Within DFT-r2SCAN, AgInSe2 (space group P4_2/m) (uniaxial [100] strain of -1%) is found to have an average electron effective mass of 0.41 m_0.